Simulation summary

r²SCAN+rVV10 gives ordered Cd0.375Zn0.625Br2 (20-1) [P2/m, No. 10] a surface energy σ of 0.20 J/m2.

r²SCAN predicts that ZnBeSiO4 (02-21) [R-3, No. 148] has a surface energy σ of 1.21 J/m2.

r²SCAN gives the (110) surface of NaNiF5 [P212121] (no spin) a surface energy σ of 0.22 J/m2.

r²SCAN predicts that Rb2Si4O9 (001) [C2/m, No. 12] has a surface energy σ of 0.30 J/m2.

PBEsol predicts that Mg4Pd5Sn4 (111) [P-43m, No. 215] (same orientation, cut at a different position) has a surface energy σ of 1.02 J/m2.

r²SCAN+rVV10 predicts that the (210) surface of Fe2HfGe [Fm-3m] (no spin) has a surface energy σ of 3.10 J/m2.

r²SCAN gives TiO2 (012) [Pbcn, No. 60] a surface energy σ of 1.08 J/m2. Experiment gives TiO2 (rutile, P42/mnm) a mean surface energy of 2.2 J/m² (surface enthalpy).

r²SCAN+rVV10 gives Cd3ZnSn4As8 (102) [P-4, No. 81] a surface energy σ of 0.73 J/m2.